Calculated properties

## Y6CN2O3 (C2/m)
BLYP results
density of states within about 0.4 eV of the Fermi energy: 0.219 states/eV per atom
formation energy referenced to the R-3m phases of Y2NO and Y2CO: -28.75 meV per atom

## Sc2HfIr3 (P2/m)
DFT (LDA) results
density of states within about 0.4 eV of the Fermi energy: 0.443 states/eV per atom

## orthorhombic Co4Lu2GdLaSi4 (Imm2, orthorhombic)
HISS results
remark: doubtful: the cell isn't fully relaxed
density of states within about 0.4 eV of the Fermi energy: 0.290 states/eV per atom
degree of spin polarisation around EF: -4.43 %
largest local spin magnetic moment μ_spin: 7.079 μB

## La6Sb3Se2S (C2/m), +1.5% uniaxial strain along [010]
DFT-r2SCAN results
density of states within about 0.4 eV of the Fermi energy: 0.463 states/eV per atom
energy relative to the unstrained structure: 3.146 meV per atom
uniaxial tensile stress (negative in compression): 2.044 GPa

## orthorhombic Ti5AgPt4 (Pmmm, orthorhombic)
MS-PBEl results
density of states within about 0.4 eV of the Fermi energy: 0.992 states/eV per atom

## rhombohedral WTe3Se8 (R-3m, rhombohedral), at 4 GPa
r²SCAN+rVV10 results
density of states within about 0.4 eV of the Fermi energy: 0.365 states/eV per atom

## BaZn2AlSn (Fmm2)
GAM results
density of states within about 0.4 eV of the Fermi energy: 0.347 states/eV per atom

## orthorhombic Al4Ga2N3As3 (Pmm2, orthorhombic)
revTPSS results
density of states within about 0.4 eV of the Fermi energy: 0.072 states/eV per atom